Calculated properties

With ωB97M-V//ωB97X-D3(BJ) (ωB97X-V for some structures), we obtain for the gas-phase oxidative addition MoCp(CO)(NO) + SiH2Cl2 → Mo(SiH2Cl)CpCl(CO)(NO) (remark: this method missed its lab check on transition metals' reaction enthalpies) a molar reaction enthalpy ΔrH at T = 298 K of -119.7 kJ/mol, a reaction Gibbs energy ΔrG at 100 °C and 1 bar of -50.5 kJ/mol, a reaction Gibbs energy ΔrG at 200 °C and 1 bar of -31.7 kJ/mol, a reaction Gibbs energy ΔrG at 300 °C and 1 bar of -13.0 kJ/mol and a reaction Gibbs energy ΔrG at 400 °C and 1 bar of 5.6 kJ/mol. Calculations on the gas-phase reaction AlH2(iPr-amd) → AlH2 + iPr-amd (iPr-amd: N,N'-diisopropylacetamidinate) with RPBE//PBE0-D3(BJ) (remark: not checked against measurements) yield an enthalpy change for the reaction at 298 K of 433.4 kJ/mol. Calculations on the gas-phase protolysis SiHCl3 + CH3OH → SiHCl2OCH3 + HCl with ωB97M-V//ωB97X-D3(BJ) yield a molar reaction enthalpy ΔrH at T = 298 K of -27.5 kJ/mol, a reaction Gibbs energy ΔrG at 100 °C and 1 bar of -22.9 kJ/mol, a reaction Gibbs energy ΔrG at 200 °C and 1 bar of -21.4 kJ/mol, a reaction Gibbs energy ΔrG at 300 °C and 1 bar of -19.8 kJ/mol and a reaction Gibbs energy ΔrG at 400 °C and 1 bar of -18.3 kJ/mol. Calculations on the gas-phase reaction CHCF → CHC + F with ωB97M-V//PBE0-D3(BJ) (remark: not checked against measurements) yield an enthalpy change for the reaction at 298 K of 558.9 kJ/mol. Calculations on the gas-phase reaction SiH3Cl + H2O → SiH3(OH) + HCl with PBE0-D3(BJ) yield a ΔH(298 K) of reaction of 11.0 kJ/mol and an entropy change of the reaction at 298 K and 1 bar of 5 J/(mol K). With PW6B95-D3(BJ)//ωB97X-D3(BJ), we obtain for Co(TMEDA)Cl2 + Si2H6 → CoH(TMEDA)Cl + SiH3SiH2Cl (ligand exchange, gas phase) (tmeda: tetramethylethylenediamine) (remark: not checked against measurements) a molar reaction enthalpy ΔrH at T = 298 K of 99.5 kJ/mol. With PBE0-D3(BJ), we obtain for the gas-phase reaction cyclo[C(CH3)(SiH3)CHCHCHCH] → MeCp + SiH3 an enthalpy change for the reaction at 298 K of 262.5 kJ/mol and a ΔrS(298 K, 1 bar) of 182 J/(mol K). With ωB97M-V//ωB97X-D3(BJ), we obtain for the gas-phase oxidative addition RhCp(CO) + SiH2Cl2 → Rh(SiH2Cl)CpCl(CO) (remark: this method missed its lab check on transition metals' reaction enthalpies) a molar reaction enthalpy ΔrH at T = 298 K of -146.2 kJ/mol, a reaction Gibbs energy ΔrG at 100 °C and 1 bar of -78.5 kJ/mol, a reaction Gibbs energy ΔrG at 200 °C and 1 bar of -59.6 kJ/mol, a reaction Gibbs energy ΔrG at 300 °C and 1 bar of -40.9 kJ/mol and a reaction Gibbs energy ΔrG at 400 °C and 1 bar of -22.1 kJ/mol. With PW6B95-D3(BJ)//ωB97X-D3(BJ), we obtain for the gas-phase abstraction Si(CH3)3(N(CH3)2) + CH3 → Si(CH2)(CH3)2(N(CH3)2) + CH4 a molar reaction enthalpy ΔrH at T = 298 K of -19.2 kJ/mol. With PBE0-D3(BJ)//ωB97X-D3(BJ), we obtain for the gas-phase oxidative addition Ru(dmbd)(CO)2 + SiH2Cl2 → Ru(SiH2Cl)(dmbd)Cl(CO)2 (dmbd: 2,3-dimethylbutadiene) (remark: the same calculation in ωB97M-V missed its lab check on transition metals' reaction enthalpies) a molar reaction enthalpy ΔrH at T = 298 K of -60.9 kJ/mol. With PBE0-D3(BJ), we obtain for the gas-phase reaction HfBr4 → HfBr3 + Br (remark: not checked against measurements) an enthalpy change for the reaction at 298 K of 430.9 kJ/mol and a ΔrS(298 K, 1 bar) of 148 J/(mol K). With ωB97M-V//ωB97X-D3(BJ), we obtain for the homogeneous gas reaction in which CuCl oxidatively adds CH3OH to afford CuH(CH3O)Cl (remark: this method missed its lab check on transition metals' reaction enthalpies; a species has a lower, rearranged form; a species is a high-lying triplet, not what would really form) a molar reaction enthalpy ΔrH at T = 298 K of 225.3 kJ/mol, a reaction Gibbs energy ΔrG at 100 °C and 1 bar of 264.9 kJ/mol, a reaction Gibbs energy ΔrG at 200 °C and 1 bar of 276.1 kJ/mol, a reaction Gibbs energy ΔrG at 300 °C and 1 bar of 287.0 kJ/mol and a reaction Gibbs energy ΔrG at 400 °C and 1 bar of 297.8 kJ/mol. With ωB97M(2)//PBE0-D3(BJ), we obtain for the gas-phase reaction Al(CH3O)Cl2 → Al(HCHO)Cl + HCl (remark: not checked against measurements) an enthalpy change for the reaction at 298 K of 375.8 kJ/mol. Calculations on the homogeneous gas reaction in which Rh(CH2CHCH2)(CO) oxidatively adds HI to afford RhH(CH2CHCH2)I(CO) with r2SCAN-D4//ωB97X-D3(BJ) (remark: the same calculation in ωB97M-V missed its lab check on transition metals' reaction enthalpies) yield a molar reaction enthalpy ΔrH at T = 298 K of -163.2 kJ/mol. With ωB97M-V//ωB97X-D3(BJ), we obtain for the gas-phase reaction HfCpCl3 + cyclo[NHSiH2NHSiH2] → Hf(NHSiH2NHSiH2Cl)CpCl2 (second reactant: a molecular model of a silazane ring of two Si; surface modeled: silicon nitride) (remark: not checked against measurements; the new group bends back onto the metal, which a surface may not allow; a structure keeps a stray imaginary mode) a molar reaction enthalpy ΔrH at T = 298 K of -83.1 kJ/mol, a reaction Gibbs energy ΔrG at 100 °C and 1 bar of -12.1 kJ/mol, a reaction Gibbs energy ΔrG at 200 °C and 1 bar of 7.6 kJ/mol, a reaction Gibbs energy ΔrG at 300 °C and 1 bar of 27.3 kJ/mol and a reaction Gibbs energy ΔrG at 400 °C and 1 bar of 46.9 kJ/mol. With ωB97M(2)//PBE0-D3(BJ), we obtain for the gas-phase reaction GaMe2(NHiPr) → GaMe2(NH2) + propene (remark: not checked against measurements) a ΔH(298 K) of reaction of 68.7 kJ/mol.